DFT results

Co3ZnF8 (#10), -3% [010] uniaxial strain / WC / magnetic moment per atom: 0.75 μB/atom
MnBi2Te4, sheet, +3% biaxial strain in its plane / GGA-PBE / magnetic moment per atom: 0.71 μB/atom